Computed values

Calculations on B on C's site in 3C-SiC (F-43m) (3C polytype, charge +1, spin 1, about C3v symmetry) with HSE06 (remark: such values missed their lab check; the ground state is unsure; not corrected for spin contamination) yield a spin-spin contribution to the zero-field splitting D of 3476 MHz and an unsigned ZFS E value (electron spin dipolar term only) of 0.00 MHz. Calculations on the H(i)–v(Si) complex in diamond cubic Si (defect charge -1, total spin 1, approximate point group C3v) with HSE06 (remark: such values missed their lab check; the ground state is unsure; not corrected for spin contamination) yield a spin-spin contribution to the zero-field splitting D of 710 MHz and an unsigned ZFS E value (electron spin dipolar term only) of 0.00 MHz.